DFT results

## Sc4La2Ge3O2 (space group No. 139), (1 0 1)-oriented surface, 12.6 Å slab
r2SCAN+rVV10 results
vacuum work function: 2.7 eV